{"formula": "TiAl", "sg": "P4/mmm", "case": "N trapped at a vacancy of Ti, N next to 2 Al and 3 Ti, including the vacancy's formation, N taken from N2 gas, removed Ti referred to the pure element", "xc": "r2SCAN+rVV10 on rescaled r2SCAN geometries", "remark": "not checked against measurements; run without spin, though r2SCAN would give the crystal moments; a site further from the vacancy may bind it more", "solution energy E_sol excluding zero-point energy [eV]": -0.33, "ΔE_sol (with r2SCAN ZPE correction) [eV]": -0.31}
{"formula": "vanadium mononitride (VN)", "sg": "P-6m2, no. 187", "case": "Ru substitutional on N, rich limits set by the pure elements or spontaneous vacancies, ignoring other compounds", "xc": "optB86b-vdW on r2SCAN geometries", "remark": "not checked against measurements", "Ru impurity formation energy in the V-rich limit, referenced to bulk Ru [eV]": 7.00, "Ru impurity formation energy in the N-rich limit, referenced to bulk Ru [eV]": 9.73}
{"formula": "densified amorphous SiO2", "case": "one N2 molecule, at one cell's lowest site, centred 2.56 Å from the nearest atom of the undisturbed glass, closest contact N to O 2.74 Å", "xc": "PBE0-D3(BJ) on r2SCAN+rVV10 geometries", "remark": "not checked against measurements; the glass is a bond-switching model", "solution energy (relative to the free gas, negative if bound) [eV]": 0.06}
{"formula": "an extra Cu atom in amorphous Ti42C17N41", "case": "relaxed from the largest voids, mean over sites", "xc": "RPBE on r2SCAN geometries", "remark": "not checked against measurements; a learned potential made the glass", "formation energy with μ_Cu = E(bulk Cu) [eV]": 0.82}
{"formula": "one extra Ru atom in 7% F fluorosilicate glass (SiOF)", "case": "charge +1, Fermi level at mid-gap, mean over cells' lowest sites", "xc": "PBEsol on r2SCAN geometries", "remark": "not checked against measurements; the glass is a bond-switching model", "formation energy with μ_Ru = E(bulk Ru) [eV]": 6.02, "E_sol (ref. free Ru atom) [eV]": -1.75}
{"formula": "ditantalum carbide (Ta₂C)", "sg": "P-3m1, no. 164", "case": "W substitutional on Ta", "xc": "PBEsol on r2SCAN geometries", "remark": "not checked against measurements", "W impurity formation energy, referenced to bulk W and bulk Ta [eV]": 0.74}
{"formula": "In dissolved interstitially in a-Si:H with 10% H", "case": "charge +1, Fermi level at mid-gap, mean over cells' lowest sites", "xc": "DD-PBE0 on r2SCAN geometries", "remark": "not checked against measurements; a learned potential made the glass", "E_sol (ref. free In atom) [eV]": -2.36}
{"formula": "P-doped amorphous SiO2 (PSG) with eight Si atoms for every P atom (simulation cell Si₃₂P₄O₇₄)", "case": "one Kr atom, at one cell's lowest site, centred 2.78 Å from the nearest atom of the undisturbed glass, closest contact Kr to O 2.93 Å", "xc": "rev-vdW-DF2 on r2SCAN+rVV10 geometries", "remark": "not checked against measurements; the glass is a bond-switching model", "solution energy (relative to the free gas, negative if bound) [eV]": 0.12}
{"formula": "titanium monosilicide (TiSi)", "sg": "Pnma, no. 62", "case": "O bound to the Si vacancy, O next to 5 Ti, including the vacancy's formation, O taken from O2 gas, removed Si referred to the pure element", "xc": "DFT-r2SCAN", "remark": "not checked against measurements", "solution energy E_sol excluding zero-point energy [eV]": -1.70, "dissolution energy including zero-point vibrational energy [eV]": -1.68}
{"formula": "hafnium mononitride (HfN)", "sg": "Fm-3m, no. 225", "case": "Ta substitutional on Hf", "xc": "optB86b-vdW on r2SCAN geometries", "remark": "not checked against measurements", "Ta impurity formation energy, referenced to bulk Ta and bulk Hf [eV]": 1.62}
{"formula": "wolfram (W)", "sg": "Im-3m, no. 229", "case": "P interstitial defect, most stable site, P next to 6 W, P taken from P2 gas", "xc": "DFT-r2SCAN", "remark": "not checked against measurements", "solution energy E_sol excluding zero-point energy [eV]": 4.85, "dissolution energy including zero-point vibrational energy [eV]": 4.92}
{"formula": "amorphous ZrO2", "case": "one He atom, at one cell's lowest site, centred 2.38 Å from the nearest atom of the undisturbed glass, closest contact He to O 2.45 Å", "xc": "r2SCAN on r2SCAN+rVV10 geometries", "remark": "not checked against measurements; a learned potential made the glass", "solution energy (relative to the free gas, negative if bound) [eV]": 0.22}
{"formula": "La atom dissolved interstitially in amorphous Si₂N₂O", "case": "charge +2, Fermi level at mid-gap, mean over cells' lowest sites", "xc": "PBEsol on r2SCAN geometries", "remark": "not checked against measurements; a learned potential made the glass; charge or spin leaves the guest in some cells; the guest binds to a flaw of the glass in some cells; the glass settled further in some cells; this method may prefer other sites", "formation energy with μ_La = E(bulk La) [eV]": -0.69, "E_sol (ref. free La atom) [eV]": -5.44}
{"formula": "a-SiO₂ (1 OH per 6 Si, Si₃₆O₇₅H₆ supercell)", "case": "one CO molecule, at one cell's lowest site, centred 3.17 Å from the nearest atom of the undisturbed glass, closest contact C to O 3.15 Å", "xc": "rev-vdW-DF2 on r2SCAN+rVV10 geometries", "remark": "not checked against measurements; the glass is a bond-switching model", "solution energy (relative to the free gas, negative if bound) [eV]": -0.29}
{"formula": "non-crystalline AlN", "case": "one Kr atom, at one cell's lowest site, centred 2.15 Å from the nearest atom of the undisturbed glass, closest contact Kr to N 2.49 Å", "xc": "r2SCAN on r2SCAN+rVV10 geometries", "remark": "not checked against measurements; a learned potential made the glass", "solution energy (relative to the free gas, negative if bound) [eV]": 5.12}
{"formula": "cobalt disilicide (CoSi₂)", "sg": "Fm-3m, no. 225", "case": "Cu substitutional on Si", "xc": "optB86b-vdW on r2SCAN geometries", "remark": "not checked against measurements", "Cu impurity formation energy, referenced to bulk Cu and bulk Si [eV]": 1.51}
{"formula": "non-crystalline GeS₂", "case": "one H2 molecule, at one cell's lowest site, centred 3.38 Å from the nearest atom of the undisturbed glass, closest contact H to S 3.24 Å", "xc": "PBE0-D3(BJ) on r2SCAN+rVV10 geometries", "remark": "not checked against measurements; a learned potential made the glass", "solution energy (relative to the free gas, negative if bound) [eV]": -0.13}
{"formula": "an extra Rh atom in amorphous Ta50C25N25", "case": "relaxed from the largest voids, mean over sites", "xc": "RPBE on r2SCAN geometries", "remark": "not checked against measurements; a learned potential made the glass; the glass settled further at some sites", "formation energy with μ_Rh = E(bulk Rh) [eV]": 0.08}
{"formula": "dititanium nitride (Ti₂N)", "sg": "P4₂/mnm, no. 136", "case": "Li substitutional on Ti, rich limits set by the pure elements or spontaneous vacancies, ignoring other compounds", "xc": "RPBE on r2SCAN geometries", "remark": "not checked against measurements", "Li impurity formation energy in the Ti-rich limit, referenced to bulk Li [eV]": 1.82, "Li impurity formation energy in the N-rich limit, referenced to bulk Li [eV]": 0.05}
{"formula": "titanium mononitride (TiN)", "sg": "Fm-3m, no. 225", "case": "B interstitial defect, most stable site, B taken from α-rhombohedral B", "xc": "RPBE on rescaled r2SCAN geometries", "remark": "not checked against measurements", "solution energy E_sol excluding zero-point energy [eV]": 4.70}
{"formula": "an extra Cu atom in phosphosilicate glass with one P to eight Si", "case": "charge +2, Fermi level at mid-gap, mean over cells' lowest sites", "xc": "r2SCAN+rVV10 on r2SCAN geometries", "remark": "not checked against measurements; the glass is a bond-switching model", "formation energy with μ_Cu = E(bulk Cu) [eV]": 3.97, "E_sol (ref. free Cu atom) [eV]": -0.16}
{"formula": "tantalum disilicide (TaSi₂)", "sg": "P6₂22, no. 180", "case": "Au substitutional on Si", "xc": "RPBE on r2SCAN geometries", "remark": "not checked against measurements", "Au impurity formation energy, referenced to bulk Au and bulk Si [eV]": 1.37}
{"formula": "extra In atom in porous organosilicate dielectric (SiCOH) with 2 CH3 : 3 Si", "case": "charge 0, mean over cells' lowest sites", "xc": "HSE06 on r2SCAN geometries", "remark": "not checked against measurements; the glass is a bond-switching model", "E_sol (ref. free In atom) [eV]": -0.20}
{"formula": "an extra Al atom in borophosphosilicate glass with three B and two P to 14 Si", "case": "charge +3, Fermi level at mid-gap, mean over cells' lowest sites", "xc": "DD-PBE0 on r2SCAN geometries", "remark": "not checked against measurements; the glass is a bond-switching model", "E_sol (ref. free Al atom) [eV]": -2.74}
{"formula": "copper dialuminide (CuAl₂)", "sg": "I4/mcm, no. 140", "case": "H bound to the Cu vacancy, H next to 2 Al, including the vacancy's formation, H taken from H2 gas, removed Cu referred to the pure element", "xc": "r2SCAN+rVV10 on rescaled r2SCAN geometries", "remark": "not checked against measurements; a site further from the vacancy may bind it more", "solution energy E_sol excluding zero-point energy [eV]": 1.57, "ΔE_sol (with r2SCAN ZPE correction) [eV]": 1.63}
{"formula": "amorphous SiCN:H dielectric whose H atomic fraction is 39% (represented by Si₃₆N₂₂C₂₈H₅₄)", "case": "one H2O molecule, at one cell's lowest site, centred 1.84 Å from the nearest atom of the undisturbed glass, closest contact O to H 1.83 Å", "xc": "PBE0-D3(BJ) on r2SCAN+rVV10 geometries", "remark": "not checked against measurements; the glass is a bond-switching model; for the intact gas, which may also react with the glass", "solution energy (relative to the free gas, negative if bound) [eV]": -0.64}
{"formula": "Al atom dissolved interstitially in amorphous MgAl₂O₄", "case": "charge +3, Fermi level at mid-gap, mean over cells' lowest sites", "xc": "r2SCAN+rVV10 on r2SCAN geometries", "remark": "not checked against measurements; a learned potential made the glass", "formation energy with μ_Al = E(bulk Al) [eV]": -1.83, "E_sol (ref. free Al atom) [eV]": -5.57}
{"formula": "metallic rhodium (Rh)", "sg": "Fm-3m, no. 225", "case": "Cl interstitial defect, most stable site, Cl next to 6 Rh, Cl taken from HCl with release of H2", "xc": "DFT-r2SCAN", "remark": "not checked against measurements; the small cell strains the interstitial, raising its energy", "solution energy E_sol excluding zero-point energy [eV]": 6.25, "dissolution energy including zero-point vibrational energy [eV]": 6.27}
{"formula": "Ba atom dissolved interstitially in amorphous SiO₂", "case": "charge +2, Fermi level at mid-gap, mean over cells' lowest sites", "xc": "r2SCAN+rVV10 on r2SCAN geometries", "remark": "not checked against measurements; a learned potential made the glass", "formation energy with μ_Ba = E(bulk Ba) [eV]": -3.27, "E_sol (ref. free Ba atom) [eV]": -5.46}
{"formula": "hydrogenated amorphous silicon, with 10% H (modelled as H12Si108)", "case": "one Ar atom, at one cell's lowest site, centred 2.57 Å from the nearest atom of the undisturbed glass, closest contact Ar to H 2.65 Å", "xc": "r2SCAN on r2SCAN+rVV10 geometries", "remark": "not checked against measurements; a learned potential made the glass", "solution energy (relative to the free gas, negative if bound) [eV]": 0.00}
{"formula": "Ru atom dissolved interstitially in amorphous Si₂N₂O", "case": "charge 0, mean over cells' lowest sites", "xc": "DFT-r2SCAN", "remark": "not checked against measurements; a learned potential made the glass; the guest binds to a flaw of the glass in some cells; the glass settled further in some cells", "formation energy with μ_Ru = E(bulk Ru) [eV]": 2.58, "E_sol (ref. free Ru atom) [eV]": -3.70}
{"formula": "Mo3Al", "sg": "Pm-3n", "case": "O trapped at a vacancy of Al, O next to 4 Mo, including the vacancy's formation, O taken from O2 gas, removed Al referred to the pure element", "xc": "RPBE on rescaled r2SCAN geometries", "remark": "not checked against measurements", "solution energy E_sol excluding zero-point energy [eV]": 2.24, "ΔE_sol (with r2SCAN ZPE correction) [eV]": 2.27}